Calculated properties

With MACE-MPA-0+D3(BJ) (machine-learned potential), we obtain for MgVO<sub>2</sub> in C2/m, monoclinic (-1% uniaxial strain along [100]) an average volume per atom of 10.2 Å3/atom.